gaseous TiCl3(NEt2)⁻, doublet, anion of: trichloro(diethylamido)titanium / ωB97X-D3(BJ) / zero-point energy correction: 3.874 eV